DFT results

| Compound | Symmetry | Case | Method | Result |
|---|---|---|---|---|
| CrAlGe | Fdd2 | double counting: fixed, bands: r2scan, kelvin: 600 | r2SCAN+DMFT at 600 K with a fixed double counting, paramagnetic, with an assumed rate for phonons | resistivity at 600 K by DMFT 261 μΩ cm |
| Ca<sub>3</sub>IrO<sub>6</sub> | R-3 | - | r2SCAN | shear modulus 48 GPa; Young's modulus 125 GPa |
| ordered Cd<sub>0.5</sub>Zn<sub>0.5</sub>CN<sub>2</sub> | I-42d | - | HSE06 | calculated least direct gap 3.70 eV |
| NaBO<sub>2</sub> | R-3m | - | r2SCAN | net moment 0.0 μB per atom |
| YTe<sub>2</sub> | P4/nmm | (110) surface | r2SCAN+rVV10 | surface energy 0.5 J/m² |
| HfMo<sub>3</sub>O<sub>8</sub> | P6<sub>3</sub>mc | - | r2SCAN | bulk modulus 171 GPa |
| Ge<sub>2</sub>IrO<sub>6</sub> | P4<sub>2</sub>/mnm | - | HSE06 | calculated least direct gap 1.60 eV |
| WSeS | P-3m1 | - | HSE06+D3 | net moment 0.0 μB per atom |
| K<sub>2</sub>MgAu<sub>2</sub> | Immm | - | r2SCAN+rVV10 | volume 28 Å³ per atom |
| ZnGaPS | R3m | - | r2SCAN | calculated band gap 2.3 eV |
| Be<sub>2</sub>Ti<sub>3</sub>O<sub>8</sub> | C2/m | - | r2SCANh | electronic permittivity 4.95; lowest optical vibration at Γ -136 cm⁻¹; highest vibration at Γ, with the longitudinal shift 864 cm⁻¹ |
| ordered LiIn<sub>0.5</sub>Al<sub>0.5</sub> | R-3m | (01-12) surface | r2SCAN | work function 3.2 eV |
| MgCdInAsSe<sub>2</sub> | P3m1 | - | r2SCAN | calculated least direct gap 0.92 eV |
| Ga<sub>2</sub>Te<sub>5</sub> | I4/m | temperature: 600, bands: hse06, carriers: electrons, doping: 19 | AMSET without the carriers' screening of phonons (r2SCAN's bands fitted to HSE06's, with spin-orbit coupling) | mobility of electrons at 600 K by AMSET 85 cm²/(V s); mobility of electrons at 600 K by AMSET along the second-best axis 70 cm²/(V s); share of polar phonons in the pure crystal's scattering of electrons at 600 K 96 %; rate at which polar phonons scatter electrons in the pure crystal at 600 K 71.5 per ps; mobility with 10¹⁹ electrons per cm³ at 600 K by AMSET 75 cm²/(V s); conductivity with 10¹⁹ electrons per cm³ at 600 K by AMSET 120 S/cm |
| ZnSnTeO<sub>6</sub> | P4<sub>2</sub>nm | - | r2SCAN | energy of formation -1.5 eV per atom |
| P4Se3 | R3m | temperature: 600, bands: hse06, carriers: holes, doping: 21 | perturbation theory (r2SCAN) | electronic permittivity, as AMSET was given it 5.5 |